First-principles data

* Ti-Nb-V compound Ti2NbV (space group Imm2), (100) facet: DFT (r2SCAN) surface energy 2.02 J/m2
* iron nickel silicide Fe2Ni3Si3 (space group Cmcm): DFT (r2SCAN) formation energy -0.39 eV/atom